| Compound | Case | Method | Remark | Reaction threshold energy from thermochemistry at 0 K [eV] |
|---|---|---|---|---|
| gas-phase ion-pair dissociation e⁻ + BiOCl → BiO⁺ + Cl⁻ + e⁻ | - | r2SCAN-D4//ωB97X-D3(BJ) | not checked against measurements | 7.68 |
| gas-phase dissociative electron attachment e⁻ + Ni(C2Me2)(CO)2 → Ni(C2Me2)(CO)⁻ + CO | C2Me2: 2-butyne | PBE0-D3(BJ)//ωB97X-D3(BJ) | not checked against measurements; the double hybrid and the other functionals disagree | 1.14 |
| gas-phase ion-pair dissociation e⁻ + ReS3 → ReS2⁺ + S⁻ + e⁻ | - | ωB97M-V//ωB97X-D3(BJ) | not checked against measurements; a ground state's spin is unsure | 11.12 |
| the gas-phase dissociative electron attachment e⁻ + ZnMe(CF3) → Zn(CF3)⁻ + CH3 | - | PBE0-D3(BJ)//ωB97X-D3(BJ) | not checked against measurements | 1.41 |
| the gas-phase ion-pair formation e⁻ + LaCl2(OiPr) → LaCl2⁺ + OiPr⁻ + e⁻ | - | r2SCAN-D4//ωB97X-D3(BJ) | not checked against measurements | 9.08 |
| dissociative electron ionisation of an isolated WOF molecule giving neutral WO, F⁺ and 2 outgoing electrons | - | B2GP-PLYP-D3(BJ)//ωB97X-D3(BJ) | not checked against measurements; a ground state's spin is unsure | 23.17 |
| electron-impact dissociative attachment of RuHF3 gas forming RuF3 and H⁻ | - | r2SCAN-D4//ωB97X-D3(BJ) | not checked against measurements; a ground state's spin is unsure | 1.61 |
| dissociative electron ionisation of an isolated CF3NO molecule giving neutral CF2NO, F⁺ and 2 outgoing electrons | parent molecule: trifluoronitrosomethane | CCSD(T)//ωB97X-D3(BJ) | - | 21.74 |
| dissociative electron attachment to gas-phase Ir(SiH3)(CO)2 producing Ir(SiH3)(CO)⁻ and CO | - | B2GP-PLYP-D3(BJ)//ωB97X-D3(BJ) | not checked against measurements; includes a large, rough spin-orbit shift | 0.16 |
| the gas-phase dissociative electron attachment e⁻ + PdMe2 → PdMe + CH3⁻ | - | CCSD(T)//ωB97X-D3(BJ) | not checked against measurements | 2.22 |
| gas-phase ion-pair formation e⁻ + AlBr3(py) → AlBr2(py)⁺ + Br⁻ + e⁻ | py: pyridine | r2SCAN-D4//ωB97X-D3(BJ) | not checked against measurements | 6.75 |
| the gas-phase dissociative ionization e⁻ + FeCl(CO) → Fe(CO)⁺ + Cl + 2 e⁻ | - | ωB97M-V//ωB97X-D3(BJ) | not checked against measurements | 11.28 |